When monoclinic Ga$_{3}$Al$_{5}$PAs$_{7}$ (Pm) (-0.8% uniaxial deformation along [001]) is calculated with GFN1-xTB (tight binding), the E$_{strain}$ is 0.423 meV per atom and the uniaxial stress (+ tensile, − compressive) is -0.761 GPa.
We ran BEEF-vdW on rhombohedral HgZn$_{4}$S$_{2}$Te$_{3}$ (R3m) ((0001) plane strained biaxially by +0.5%) and found that its E$_{strain}$ is 0.226 meV per atom and its average in-plane stress (tensile positive) is 0.391 GPa.
We ran r2SCAN on tetragonal Ba$_{5}$Hf$_{4}$O$_{13}$ (I4/mmm) (-2% uniaxial deformation along [001]) and found that its E$_{strain}$ is 5.071 meV per atom and its uniaxial stress (+ tensile, − compressive) is -5.288 GPa.
When BaSi2 (P4332) (+2.4% biaxial strain in the (001) plane, other dimensions held) is calculated with SG4, the E$_{strain}$ is 10.99 meV per atom and the average in-plane stress (tensile positive) is 2.906 GPa.
We ran PET-OMat-S (machine-learned potential) on cubic Ta$_{2}$MoOs (Fm-3m) ((111) plane strained biaxially by +1.5%) and found that its E$_{strain}$ is 9.136 meV per atom and its average in-plane stress (tensile positive) is 5.925 GPa.
When trigonal In$_{2}$AlP$_{2}$As (P3m1) ((0001) plane strained biaxially by +0.8%) is calculated with PET-OMAD-S (machine-learned potential), the E$_{strain}$ is 1.295 meV per atom and the average in-plane stress (tensile positive) is 1.044 GPa.
When orthorhombic PdSn$_{3}$ (Cmce) ((100) plane strained biaxially by +1%) is calculated with r2SCAN (remark: doubtful), the E$_{strain}$ is 2.145 meV per atom.
When Hf6CoSe2 (P-62m) (+0.8% uniaxial strain along [1-100]) is calculated with MACE-MPA-0 (machine-learned potential), the E$_{strain}$ is 0.395 meV per atom and the uniaxial stress (+ tensile, − compressive) is 0.850 GPa.
We ran PET-OMAD-S (machine-learned potential) on monoclinic WMo$_{2}$TaO$_{8}$ (P2/m) (+3.38% [100]/[001] shear strain) and found that its E$_{strain}$ is 12.29 meV per atom and its shear stress σ$_{s}$ is 10.42 GPa.
We ran r2SCAN on trigonal GaBP$_{2}$ (P3m1) ((11-20) plane strained biaxially by -1.6%) and found that its E$_{strain}$ is 7.546 meV per atom and its average in-plane stress (tensile positive) is -4.897 GPa.
When TiAl3Cu12 (Fmm2) (+1% uniaxial strain along [100]) is calculated with PET-OMAD-S (machine-learned potential), the E$_{strain}$ is 0.733 meV per atom and the uniaxial stress (+ tensile, − compressive) is 1.963 GPa.
We ran PET-OMat-S (machine-learned potential) on Heusler MnCo$_{2}$Si (Fm-3m) ((001) plane strained biaxially by -1.2%) and found that its E$_{strain}$ is 2.359 meV per atom and its average in-plane stress (tensile positive) is -2.694 GPa.
When rhombohedral Ba$_{2}$LaTaO$_{6}$ (R-3) (-0.75% uniaxial deformation along [1-100]) is calculated with BEEF-vdW, the E$_{strain}$ is -0.422 meV per atom and the uniaxial stress (+ tensile, − compressive) is 0.138 GPa.
We ran PET-OMAD-S (machine-learned potential) on rock-salt CaO (Fm-3m) (-2.4% uniaxial strain along [110]) and found that its E$_{strain}$ is 4.634 meV per atom and its uniaxial stress (+ tensile, − compressive) is -4.666 GPa.
When In2Ga5P7 (R3m) (+4.5% uniaxial strain along [0001]) is calculated with PET-OMAD-S (machine-learned potential), the E$_{strain}$ is 17.16 meV per atom and the uniaxial stress (+ tensile, − compressive) is 5.681 GPa.
When trigonal HgAsSb (P3m1) ((0001) plane strained biaxially by -1%) is calculated with LDA (remark: doubtful: it relaxed to a cell whose proportions differ from the given one's by over 8%), the E$_{strain}$ is 1.297 meV per atom and the average in-plane stress (tensile positive) is -0.516 GPa.
We ran PBEsol on PbGe4O9 (C2) (+3.6% uniaxial strain along [100]) and found that its E$_{strain}$ is 5.985 meV per atom and its uniaxial stress (+ tensile, − compressive) is 4.219 GPa.
We ran CHGNet 0.3.0 (machine-learned potential) on orthorhombic Sr$_{4}$AgCu$_{3}$ (Pmm2) (+0.5% uniaxial deformation along [100]) and found that its E$_{strain}$ is 0.046 meV per atom and its uniaxial stress (+ tensile, − compressive) is 0.100 GPa.
When hexagonal Cu$_{3}$Sn (P6$_{3}$/mmc) (+4.5% [0001]/[11-20] shear strain) is calculated with PET-OMat-S (machine-learned potential), the E$_{strain}$ is 4.693 meV per atom and the shear stress σ$_{s}$ is 2.318 GPa.
We ran PET-MAD-S 1.6 (machine-learned potential) on monoclinic Ag$_{2}$ZnGa$_{2}$S$_{5}$ (Cm) ((001) plane strained biaxially by -0.5%) and found that its E$_{strain}$ is 0.272 meV per atom and its average in-plane stress (tensile positive) is -0.406 GPa.
We ran PET-MAD-S 1.6 (machine-learned potential) on orthorhombic LaTiNO$_{2}$ (I2$_{1}$2$_{1}$2$_{1}$) (under biaxial strain of +3% in the (001) plane, other dimensions fixed) and found that its E$_{strain}$ is 27.60 meV per atom and its average in-plane stress (tensile positive) is 11.22 GPa.
When monoclinic ruthenium(VIII) oxide (RuO$_{4}$) (C2/c) ((100) plane strained biaxially by -3%) is calculated with rev-vdW-DF2, the E$_{strain}$ is 3.637 meV per atom and the average in-plane stress (tensile positive) is -1.011 GPa.
We ran r2SCAN on trigonal NaLi$_{2}$AcP$_{2}$ (P-3m1) (+1.6% uniaxial deformation along [0001]) (remark: doubtful: the cell may not be fully relaxed) and found that its E$_{strain}$ is 1.076 meV per atom and its uniaxial stress (+ tensile, − compressive) is 1.455 GPa.
When delta-vanadium oxyphosphate (+2% uniaxial deformation along [001]) is calculated with vdW-DF3-opt1, the E$_{strain}$ is 2.634 meV per atom and the uniaxial stress (+ tensile, − compressive) is 3.486 GPa.